First-principles data

According to RPBE, Ni at the Σ13 symmetric tilt grain boundary of bcc Mo with boundary plane (510) and tilt axis [001] (1 solute atom per 0.76 nm²) (remark: only its sign in r2SCAN was checked against measurements) has a Rice-Wang change in the work of separation per solute atom (negative if embrittling) (solute at its most stable site on either fracture surface) of -0.27 eV. At the RPBE level, Si-doped Σ13 (431)[-111] symmetric tilt grain boundary in fcc Cu (1 solute atom per 0.98 nm²) (remark: only its sign in r2SCAN was checked against measurements) shows a Rice-Wang change in the work of separation per solute atom (negative if embrittling) (solute at its most stable site on either fracture surface) of 0.04 eV. According to DFT-PBEsol, Ti impurity at the Σ9 (221)[1-10] symmetric tilt grain boundary in face-centered cubic Ir (1 solute atom per 0.89 nm²) (remark: only its sign in r2SCAN was checked against measurements) has a Rice-Wang change in the work of separation per solute atom (negative if embrittling) (solute at its most stable site on either fracture surface) of -0.32 eV.